Calculated properties

PBEsol run on HfB2 [Cmmm, No. 65] finished: density of states N(E) averaged over approximately E_F ± 0.4 eV = 0.093 states/eV per atom
PBE run on MnP-type PdGe [Pnma, No. 62], substitutional Si impurity at the Ge site, dopant: Si, 6.25% finished: density of states N(E) averaged over approximately E_F ± 0.4 eV = 0.288 states/eV per atom
PBEsol run on W, substitutional Nb, dopant: Nb, 12.5% finished: density of states N(E) averaged over approximately E_F ± 0.4 eV = 0.428 states/eV per atom
r2SCAN run on hexagonal NbSi2 finished: density of states N(E) averaged over approximately E_F ± 0.4 eV = 0.304 states/eV per atom
r²SCAN+D3(BJ) run on TaWS3Se [P3m1], Sb substituting for S (site 3 of 6), 16.7% Sb finished: density of states N(E) averaged over approximately E_F ± 0.4 eV = 0.284 states/eV per atom
LAK run on In2NAs [P3m1, No. 156] finished: density of states N(E) averaged over approximately E_F ± 0.4 eV = 0.147 states/eV per atom
r2SCAN run on ordered In0.5Ga0.5As0.5Sb0.5 [R3m, No. 160] finished: density of states N(E) averaged over approximately E_F ± 0.4 eV = 0.073 states/eV per atom
LDA run on Ga2InAsSb2 [P3m1, No. 156], substitutional P impurity at the As site, sublattice concentration 1/4 finished: density of states N(E) averaged over approximately E_F ± 0.4 eV = 0.095 states/eV per atom
rVV10 run on Mo3ZrTe8 [Pm, No. 6], substitutional In impurity at the Mo site (site 2 of 3), sublattice concentration 1/6 finished: density of states N(E) averaged over approximately E_F ± 0.4 eV = 0.624 states/eV per atom
r2SCAN run on ordered Hf0.8Zr0.2N [Cm, No. 8], neutral Hf-site vacancy (site 3 of 4), 30 atoms per supercell finished: density of states N(E) averaged over approximately E_F ± 0.4 eV = 0.275 states/eV per atom
PBE run on NbTi2CN2 [Immm, No. 71], substitutional Mo impurity at the Ti site, dopant: Mo, 10% finished: density of states N(E) averaged over approximately E_F ± 0.4 eV = 0.370 states/eV per atom
r²SCAN+D3(BJ)-ATM run on ordered Ta0.4Nb0.6N [P-6m2, No. 187], neutral N-site vacancy (site 3 of 3), 40 atoms per supercell finished: density of states N(E) averaged over approximately E_F ± 0.4 eV = 0.170 states/eV per atom